First-principles data

At the r2SCAN+rVV10 level, GaSn<sub>2</sub>Sb (I-42d) shows a ρ<sub>calc</sub> of 5.59 g/cm³, a formation energy ΔE<sub>cp</sub> relative to the most competing phases of 82 meV atom⁻¹, a cohesive energy per atom of 3.21 eV per atom and a total DOS at the Fermi energy of 0.01 per eV per atom.